compound, space group, system, theory, remark, result, measured
ordered WSe1.75Te0.25, "Pm, monoclinic", "neutral selenium-site vacancy (VSe) (site 4 of 7), 24-atom cell, from the pure elements", MACE-MPA-0+D3(BJ) (machine-learned potential), -, formation energy 3.14 eV, -
WMoSe3S, P3m1, -, PET-OMAD-S+D3(BJ) (machine-learned potential), -, volume 18.1 Å³/atom, -
AgCu, P4/nmm, "(001) surface, 21.5 Å film", LDA, -, density of states within about 0.2 eV of the Fermi level 0.294 states/eV per atom, -
WTaSeTe3, "P3m1, trigonal", "indium replacing tungsten (InW), 1 in 4", r²SCAN+rVV10, -, density of states within about 0.4 eV of the Fermi level 0.603 states/eV per atom, -
BiSb3Se2Te4, Cm, "sheet, 2 layers", PBE+D3(BJ), -, electron affinity 4.42 eV, -
In2AlP2As, "P3m1, trigonal", "tellurium replacing arsenic (TeAs), 1 in 4", r²SCAN, -, lattice constant a 4.145 Å; lattice constant c 10.23 Å; mean distance from the doped site to its 4 nearest neighbours 2.839 Å; change in volume per atom 2.606 %, -
ZrPtSe2Te2, Pm, -, GGA-PBEsol, -, theoretical band gap 0.00 eV, -
ScIn3O6, "R3, rhombohedral", -, MACE-MPA-0 (machine-learned potential), -, bulk modulus 156 GPa, -
Hf3SSe2Te3, "P3m1, trigonal", -, r²SCAN, -, density of states within about 0.4 eV of the Fermi level 0.199 states/eV per atom, -
Ga2AlP2Sb(11-20) surface, "P3m1, trigonal", 6.1 Å film, GGA-PBEsol, -, electron affinity 4.87 eV, -
TiCuAl, P3m1, "neutral Ti vacancy, 27-atom cell", GGA-PBE, "doubtful: the moment doesn't fit the electron count, so bands are partly filled on this k-mesh", net spin moment of the cell 1.386 μB; largest spin moment on one atom 0.192 μB, -
hcp silver(10-10) surface, "P63/mmc, hexagonal", 12.4 Å film, GGA-PBEsol, doubtful, density of states within about 0.2 eV of the Fermi level 0.297 states/eV per atom, -
Sn2SiGe3, "Cm, monoclinic", -, GGA-PBEsol, doubtful: it includes the strain energy of another functional's geometry, formation energy 0.06 eV/atom, -
ordered Ta0.5Nb0.5N(10-10) surface, "P-3m1, trigonal", 10.1 Å film, GGA-PBEsol, -, density of states within about 0.2 eV of the Fermi level 0.357 states/eV per atom, -
Si2GeN4, "P1, triclinic", "neutral nitrogen-site vacancy (VN) (site 9 of 16), 28-atom cell", WC, doubtful, net spin moment of the cell 0.499 μB; largest spin moment on one atom 0.138 μB, -
Ru, Fm-3m, -, PBEsol+D3(BJ)-ATM, -, density of states within about 0.4 eV of the Fermi level 1.035 states/eV per atom; shear modulus (Hill average) 215.0 GPa; Young's modulus (Hill average) 537.6 GPa; elastic constant C11 542.5 GPa; elastic constant C12 267.2 GPa; elastic constant C44 289.9 GPa, "Ru (P63/mmc): shear modulus 172 GPa; Ru (hcp, P63/mmc): Young's modulus 414 GPa (293 K, static)"